{"compound": "ordered Ba0.5Sr0.5Zn2O3", "space_group": "C2/m, #12", "method": "HSE", "remark": "doubtful: it includes the strain energy of another functional's geometry", "enthalpy of mixing ΔH_mix from the Immm end members SrZn2O3 and BaZn2O3 [meV atom⁻¹]": 8.756}